trigonal B₄NP₂As (space group P3m1, trigonal) by mBEEF => me* 0.28 m0
orthorhombic HfAgScS₄ (space group Imma, orthorhombic), -1% uniaxial deformation along [010] by HSE06 => largest Hf–ligand distance in the first coordination shell 2.555 Å, mean transverse strain ε_trans 0.322 %
tetragonal FeRuBa₂O₆ (space group P4/mmm, tetragonal), P4/mmm-type order, 67% pairs of dissimilar atoms by PET-OMat-S (machine-learned potential) => energy relative to the ordered Fm3̄m structure 21.45 meV/atom
FeCo2Ir2ZnGa2 (space group Fmm2) by MACE-MPA-0 (machine-learned potential) => atomic volume 13.1 Å³/atom
Ir8Te5S7 (space group P1), +1.2% biaxial strain in the (001) plane by PBEsol => optical reflectivity at a wavelength of 589 nm 49.49 %, 589 nm refractive index 4.214, extinction coefficient at 589 nm 2.488, 193 nm refractive index 1.778, extinction coefficient at 193 nm 2.115
monoclinic BaSBr (space group C2/m, monoclinic) by HSE06 => me* 0.64 m0
tetragonal ordered Rb₀.₅K₀.₅P₃ (space group P4/mcc, tetragonal) by evGW@r²SCAN => calculated electronic band gap 2.88 eV
tetragonal PbRh₂Cr (space group I4/mmm, tetragonal), with the lattice vectors of CrRh₂Sn by LDA => electronic DOS in a window of about ±0.4 eV centered on the Fermi energy 0.589 states/eV per atom, largest on-site spin moment 2.390 Bohr magnetons
rhombohedral CdPd₃Mg₄ (space group R3̄m, rhombohedral) by PET-MAD-S 1.6 (machine-learned potential) => lowest q = 0 optical phonon frequency ν_opt (minus sign if imaginary) 70.96 cm^-1
monoclinic Zn₂SrCs₂S₄ (space group C2/m, monoclinic) by PET-MAD-S 1.6 (machine-learned potential) => atomic volume 28.2 Å³/atom
hexagonal niobium dicarbide (NbC₂) (space group P6/mmm, hexagonal) by LDA => atomic volume 8.5 Å³/atom
orthorhombic Bi₂SnCaO₈ (space group Cmmm, orthorhombic) by HSE06 => calculated electronic band gap 0.93 eV
tetragonal TiHfGe (space group P4/nmm, tetragonal), under biaxial strain of +3% in the (110) plane by r²SCAN => cell parameter a 3.820 Å, c-axis length 7.563 Å, crystal density 9.007 g/cm³, mean nearest-neighbor separation 2.708 Å, shortest center-to-vertex distance in the Hf coordination polyhedron 2.742 Å, largest Hf–ligand distance in the first coordination shell 2.864 Å
RuInO4 (space group P21/c) by r²SCAN => cell parameter a 5.685 Å, b lattice parameter 4.758 Å, c-axis length 5.603 Å, crystal density 6.551 g/cm³, mean nearest-neighbor separation 1.964 Å, angle β between the conventional lattice vectors a and c 110.6 degrees
Hf3Ni4Ge4 (space group Immm) by PBEsol => electronic DOS in a window of about ±0.4 eV centered on the Fermi energy 0.399 states/eV per atom
orthorhombic MnMg₃O₄ (space group Pmmm, orthorhombic), under biaxial strain of +0.8% in the (010) plane by rigid-ion Morse (force field) => energy difference ΔE with respect to the unstrained lattice 1.160 meV/atom, direction-averaged in-plane stress σip (positive for tension) 2.313 GPa
monoclinic InTlSe (space group C2/m, monoclinic), under biaxial strain of +1% in the (001) plane by r²SCAN => cell parameter a 13.31 Å, b lattice parameter 4.282 Å, c-axis length 7.737 Å, crystal density 7.192 g/cm³, mean nearest-neighbor separation 2.893 Å, shortest center-to-vertex distance in the Tl coordination polyhedron 3.041 Å
tetragonal ordered Ba₀.₅Sr₀.₅FeO₃ (space group P4/mmm, tetragonal), under +6.75% shear between [001] and [100] by HSE06 => calculated electronic band gap 0.00 eV
Cr2TaMoC4 (space group Pmm2), Pmm2 order with 67% unlike pairs by TM (remark: doubtful: it includes the strain energy of another functional's geometry) => relative energy vs. the Pmm2 ordering with 44% heteroatomic pairs -23.41 meV/atom
MgCuZn2Se4 (space group I-42m) by PBEsol+DMFT => highest long-lived on-site d-electron moment in the paramagnetic (PM) phase 0.046 Bohr magnetons, largest instantaneous d-electron local moment 0.413 Bohr magnetons, quasiparticle mass enhancement 1/Z 1.017
KBa2Fe6As6 (space group C2/m) by PBE => ΔHf -0.48 eV per atom
rhombohedral ScSrS₂ (space group R3̄m, rhombohedral) by HSE12s => calculated electronic band gap 0.00 eV
rhombohedral Tl₂LaNaI₆ (space group R3, rhombohedral) by PET-OMat-S (machine-learned potential) => lowest q = 0 optical phonon frequency ν_opt (minus sign if imaginary) 26.93 cm^-1
orthorhombic CoFePd₂ (space group Imm2, orthorhombic) by HSE03 => electronic DOS in a window of about ±0.2 eV centered on the Fermi energy 0.499 states/eV per atom, spin polarisation near the Fermi level -55.10 %, largest on-site spin moment 3.480 Bohr magnetons